Simulation summary

a single CO2 molecule on suspended single-layer h-BN containing a one-ring, six-atom vacancy with 6 singly H-terminated edge atoms (at its physisorption site) was studied in r2SCAN+rVV10 (remark: the molecule can also react with the sheet), where its shortest distance from the molecule's C to the sheet's B equals 3.37 Å, its shortest distance from the molecule's C to the sheet's N equals 3.27 Å, its longest C-O bond length in the molecule equals 1.170 Å, its largest displacement of an atom of the sheet equals 0.44 Å and its net spin moment equals 0.00 μB.